First-principles data

PON [P32] by r2SCAN meta-GGA → energy offset between the first and second valence bands 0.05 eV
K1 Mn5 S8 [P1̄, No. 2] by HSE06 hybrid DFT → calculated band-gap energy 0.97 eV
Br6 Mo1 Tl2 [I4/m, No. 87] by r2SCAN+U+rVV10 shifted to the HSE06 gap → calculated blueshift of the absorption onset from the bandgap 0.59 eV, absorption threshold for vertical transitions at α = 10 μm⁻¹ 1.64 eV, direct absorption coefficient at 589 nm 7.4 per μm, maximum theoretical PV efficiency for a 0.5-micrometer-thick absorber (direct absorption only) 16.6 %
Ag2CuPTe4 [I-4] by r2SCAN+rVV10 → crystallographic density Dx 6.04 g/cc
Ag2 Se3 Sn1 [Fdd2, No. 43] by r2SCAN+rVV10 → C44 16.9 GPa, C55 17.5 GPa, C66 8.7 GPa
Ac1 O6 Rb3 Sb2 [P3̄m1, No. 164] by r2SCAN meta-GGA → in-plane (ab) hole effective mass 1.9 m_e, hole effective mass along the c axis 1.5 m_e
Al8 Co2 Fe1 [Immm, No. 71] by r2SCAN meta-GGA → C44 114 GPa, C55 116 GPa, C66 78.6 GPa
Pd3 Rh1 [Pm3̄m, No. 221] by r2SCAN meta-GGA → unscreened plasma energy of the conduction electrons 6.89 eV, lowest volume plasmon energy Ep 8.01 eV, Q_LSP (−ε′/ε″) at 633 nm 0.86, solar absorptance of an opaque sample 24 %, luminous transmittance of a 10 nm thick film 19 %, avg. Im ε_inter for λ from 800 to 2500 nm 47